Computed values

| Crystal | Case | Theory | Solution energy of V on the Ta site [eV] | Ta-site substitutional solution enthalpy of V at solute saturation [eV] | ΔV per V-for-Ta substitution [Å3] |
|---|---|---|---|---|---|
| body-centered cubic Ta | dilute V dopant | DFT-r2SCAN | 0.14 | 0.34 | -3.3 |